First-principles data

[r2SCAN] WNi3 in P6_3/mmc: calculated band gap = 0.00 eV
[r2SCAN] B8 BeSe, pressurized to 2 GPa: calculated band gap = 0.74 eV [experimental value: BeSe (F-43m) at ambient pressure: band gap = 4.2 eV]
[evGW0@r2SCAN] ScAl3C3 in P63/mmc: calculated band gap = 0.87 eV
[DD-r2SCANH] BaRhO6I in P312: calculated band gap = 4.37 eV